Calculated properties

Compound & Space group & Method & Computed largest E$_g$ near the Fermi energy [eV] & Computed energy separation between the highest filled and lowest empty states [eV] \\
\hline
ordered InSe$_{0.5}$S$_{0.5}$ & P6$_3$mc & r²SCAN & 1.036 & 1.036 \\